Computed values

## gas-phase dissociation MoCp2F → MoCpF + Cp
r2SCAN-D4//ωB97X-D3(BJ) results
remark: not checked against measurements
bond dissociation energy at 0 K: 3.27 eV

## rhombohedral Ga2O3 (#167), 1/3[01-1-1](01-12) slip, between atomic planes 1.43 Å apart
HSE06 on r2SCAN geometries results
remark: not checked against measurements
unstable stacking fault energy (relaxed only along the normal): 3496 mJ/m²

## the gas-phase silylation Nb(CH3O)5 + SiH4 → Nb(CH3O)4(SiH3) + CH3OH
ωB97X-D3(BJ) results
reaction entropy at 298 K and 1 bar: 32.4 J/(mol K)
zero-point contribution to the reaction enthalpy: 7.6 kJ/mol

## NH2/H-terminated AlN(10-10) (one NH2 on each surface Al, one H on each surface N), band of the antisymmetric C-H stretch of CH3 bonded to C (6 modes per cell) at the reacting site after the step N-H* + Hf(NEtMe)4 → N-Hf(NEtMe)3* + HNEtMe, 0.9 nm² cell
GGA-PBEsol results
remark: not checked against measurements; the product may have lower forms
infrared intensity (per cell, field normal to the surface): 20 km/mol

## amorphous InGaZnO_x (In/Ga/Zn molar ratio 2/3/1), Ga atom (bonded to 4 O; 2.72 Å from the defect) at interstitial H (charge +1; as a hydroxyl; nearest metals Ga at 2.6 Å, In at 2.6 Å, Ga at 2.7 Å, In at 2.8 Å and In at 3.0 Å)
r2SCAN meta-GGA results
remark: such values missed their lab check; a learned potential made the glass
quadrupole coupling C_Q of ⁷¹Ga: 15.8 MHz
field-gradient asymmetry η: 0.75

## gas-phase addition reaction of WO2Cl2 with N2H4 giving WO(NH2NH)(OH)Cl2
CCSD(T)//ωB97X-D3(BJ) results
remark: not checked against measurements
reaction enthalpy at 298 K: -55.4 kJ/mol

## the aqueous reaction H2O2 + [Si(OH)3(BH3)]⁻ → H2O + [Si(OH)3(OBH3)]⁻, undissociated molecules at 1 mol/L in pure water, no explicit solvent
ωB97M-V/C-PCM//B3LYP-D4 results
remark: checked against only a few measurements
Gibbs energy of reaction at 25 °C: -484.6 kJ/mol

## Mo(110)-(2×1) with 0.5 ML of O in threefold hollow sites, surface Mo atom (bonded to O and 10 Mo, and to O and C of the adsorbate; 1.1 Å below the adsorbate-free surface's top heavy atom) beside reacted tricarbonyl(2,3-dimethylbutadiene)ruthenium (split into C8H10O2Ru (on Mo and O) and CO (on Mo)), coverage 0.89 per nm²
r2SCAN+rVV10 results
remark: other products may be lower
bond length Mo-O: 2.06 Å
shortest bond length Mo-Mo: 2.62 Å
longest bond length Mo-Mo: 3.18 Å
bond length Mo-O (to the adsorbate): 2.34 Å
bond length Mo-C (to the adsorbate): 2.41 Å

## the second transition state in the aqueous cleavage of the Si-O bond of Si(OSiH3)2F-OSiH3 (a cluster model of SiO2) by H3PO4, 3 further explicit waters, etchant at 1 mol/L, associative path; at this point: H transfer
ωB97M-V/SMD//B3LYP-D4 results
Si-O Wiberg bond order (bond to the leaving group): 0.45
intrinsic atomic orbital charge on the central Si: 1.91 e
intrinsic atomic orbital charge on the leaving O: -0.91 e

## Si, nickel interstitial (Ni_i), in its lowest form at each charge
r2SCAN meta-GGA results
lowest principal value of the elastic dipole (positive if it expands the crystal) (charge 0): 1.9 eV
middle principal value of the elastic dipole (positive if it expands the crystal) (charge 0): 1.9 eV
highest principal value of the elastic dipole (positive if it expands the crystal) (charge 0): 4.0 eV

## bare W(110), reaction MoCp2H2 → C10H11Mo* + H* (by C-H scission; MoCp2H2 = bis(cyclopentadienyl)dihydridomolybdenum) at a full inhibitor layer of acetic acid (bound by AcOH → C2H3O2* + ½ H2; 7.4 per nm²), 1.48 nm² cell, gas at 10 Pa
transition-state theory on r2SCAN+rVV10 results
remark: not checked against measurements; from a constrained structure, not a true saddle; the final products' energy is unknown; with estimated vibrations
log10 of the net rate per site in s⁻¹, ignoring competing reactions (150 °C): -90.8
log10 of the net rate per site in s⁻¹, ignoring competing reactions (250 °C): -73.6
log10 of the net rate per site in s⁻¹, ignoring competing reactions (350 °C): -61.9

## amorphous In-Ga-Zn oxide (In:Ga:Zn = 2:1:1), O atom (bonded to 1 In, 1 Ga and 2 Zn; 3.81 Å from the defect) at an O vacancy holding two H (charge +2; as one H on metal and a hydroxyl; the missing O was bonded to 1 In, 1 Ga and 1 Zn; nearest metals Ga at 1.8 Å, Zn at 2.1 Å, In at 2.1 Å, Ga at 3.0 Å and Zn at 3.6 Å)
HSE06 on r2SCAN geometries results
remark: such values missed their lab check; a learned potential made the glass; includes a lasting rearrangement of the glass
quadrupole coupling C_Q of ¹⁷O: 3.18 MHz